Simulation summary

Task: estimate the DFT-r2SCAN result for CsTi3O6 (Cmcm).
Answer: bulk modulus 64 GPa

Task: estimate the r2SCAN+rVV10 result for HgCd2ZnTe4 (P-4m2).
Answer: bulk modulus 45 GPa